Within DD-PBE0, TlCdBiCl6 [P312] is found to have a calculated Eg of 5.41 eV.
Within TPSS, MgPt2Si [I4/mmm] is found to have a volume of 14.7 Å3/atom.